Simulation summary

PBE0-D3(BJ)/SMD//B3LYP-D4 with 12 explicit outer waters predicts that the reaction [VO(H2O)5]²⁺ + C5H7O2⁻ ⇌ [VO(C5H7O2)(H2O)3]⁺ + 2 H2O in aqueous solution (ligand, in any protonation state: acetylacetonate) (remark: the same calculation in ωB97M-V/SMD missed its lab check; the method's mean absolute error on like measurements is 3.3 log units; a structure keeps a stray imaginary mode) has a log K for binding at 25 °C of 15.2.
LC-ωPBE-D3(BJ)/SMD//B3LYP-D4 with no outer waters predicts that [Zn(C2H8N2)2(H2O)2]²⁺ + C2H8N2 = [Zn(C2H8N2)3]²⁺ + 2 H2O (aqueous) (ligand, in any protonation state: ethylenediamine) (remark: the same calculation in ωB97M-V/SMD missed its lab check; the method's mean absolute error on like measurements is 10.4 log units) has a log K for binding at 25 °C of 9.7.